Computed values

N vacancy close to the Si(001)/Si3N4 interface, layer: amorphous Si3N4, distance from interface 2: 0.2 Å, bonded atoms: 3 Si / TASK (remark: one site in one model; shallow levels aren't counted; a nearby site is lower; a lower state of another sort isn't counted) / stable charge with the Fermi level at the VBM of Si 1 e / stable charge with the Fermi level at the CBM of Si -1 e
O vacancy close to the Si(001)/Al2O3 interface, interface 1: Al2O3/top Si(001) face, depth into amorphous Al2O3: 1.4 Å, site coordination: 2 Al + 1 Si / TASK (remark: one site in one model; shallow levels aren't counted; a nearby site is lower; a lower state of another sort isn't counted) / stable charge with the Fermi level at the VBM of Si 1 e / stable charge with the Fermi level at the CBM of Si 0.00 e
SiO2 on Si(111) (model 2), Si dangling bond (backed by three Si, a centre of the Pb family) near the interface, 1.1 Å into the Si from interface 2 / DFT-r2SCAN (remark: one site in one model; shallow levels aren't counted) / stable charge with the Fermi level at the VBM of Si 0.00 e / stable charge with the Fermi level at the CBM of Si -1 e
O vacancy near an interface of the HfO2/SiO2/Si(001) stack, 0.5 Å into the amorphous SiO2 from interface 2, the first interface of SiO2 with HfO2, at a site bonded to 2 Hf + 1 Si / TASK (remark: one site in one model; shallow levels aren't counted; the defect moves or rebonds away from this site) / stable charge with the Fermi level at the VBM of Si 2 e / stable charge with the Fermi level at the CBM of Si 0.00 e
interstitial H near the interface of ZrO2/SiO2 on Si(001), 1.7 Å into the amorphous SiO2 from interface 1, the upper (001) face of Si against SiO2, bonded to 1 O at charge +1, bonded to 1 Si at charge -1 / DFT-r2SCAN (remark: one site in one model; shallow levels aren't counted; probably a metastable form; its depth differs with its charge) / stable charge with the Fermi level at the VBM of Si 1 e / stable charge with the Fermi level at the CBM of Si -1 e
Si dangling bond with two Si and one O back bonds near the interface of Si(001) with a Hf0.5Zr0.5O2/SiO2 stack, depth 0.6 Å in the Si, upper (001) face against SiO2, interface 1 / DFT-HSE06 (remark: one site in one model; shallow levels aren't counted) / stable charge with the Fermi level at the VBM of Si 1 e / stable charge with the Fermi level at the CBM of Si 0.00 e
interstitial H near the Si(001)/Si4O5N2 interface, interface 1, 5.5 Å deep in Si, 2 bonded Si neighbours when charged +1, 1 when charged -1 / DFT-HSE06 (remark: one site in one model; shallow levels aren't counted; its depth differs with its charge) / stable charge with the Fermi level at the VBM of Si 1 e / stable charge with the Fermi level at the CBM of Si -1 e